DFT results

formula	case	theory	remark	result
NH₃ on clean Ge(100)-p(2×2) with buckled dimers	adsorbed without dissociation, 0.78/nm²	ωB97M-V//r²SCAN+rVV10	the same calculation in r2SCAN+rVV10 missed its lab check	adsorption energy (negative if bound) -1.27 eV
Al_Si in CoSi(100) (Co/Si-terminated, site depth 3.0 Å)	-	r²SCAN+rVV10 on rescaled rev-vdW-DF2 geometries	the same calculation in rev-vdW-DF2 missed its lab check on pure metals; the slab may have a lower magnetic state; the clean slab may be magnetic	substitution energy (Al taken from solid Al, Si returned to solid Si) 0.07 eV
a-MoO₃ surface (4.1 OH nm⁻²) representing the native oxide of molybdenum	tetrakis(dimethylamido)hafnium adsorbed on a full inhibitor layer of aniline (bound by aniline + OH* → C6H6N* + H2O; 2.7 per nm²), surface cell area 1.46 nm², p = 10 Pa	transition-state theory on rev-vdW-DF2//r²SCAN+rVV10	not checked against measurements; one patch of a glass that a learned potential made; with estimated vibrations	log10 of the equilibrium fractional coverage by the intact molecule, ignoring reactions (250 °C) -3.1
a-InGaO (In:Ga = 3:1)	In atom (bonded to 5 O; to 4 O without the defect; 3.12 Å from the defect) at interstitial H (charge +1; as a hydroxyl; nearest metals In at 2.8 Å, Ga at 2.9 Å, In at 2.9 Å, In at 3.1 Å and In at 3.1 Å)	LAK on r²SCAN geometries	such values missed their lab check, which had only other elements; a learned potential made the glass; includes a lasting rearrangement of the glass; the sign means little, as η is near 1	quadrupole coupling C_Q of ¹¹⁵In -107 MHz